Task: estimate the r2SCAN (VASP) result for Sn on Ga's site at the antiphase boundary on (110) in cubic GaP [F-43m, No. 216] (translated along the interface relative to the ideal geometry, total charge +1) (remark: not checked against measurements).
Answer: segregation energy (on the site nearest the fault plane, negative if bound) -0.325 eV

Task: estimate the RPBE on r2SCAN geometries result for Ta on Al's site at the antiphase boundary on (110) in cubic AlRh [Pm-3m, No. 221] (R = 1/2[1-11], after in-plane sliding away from the ideal structure) (remark: not checked against measurements).
Answer: segregation energy (on the site nearest the fault plane, negative if bound) -0.829 eV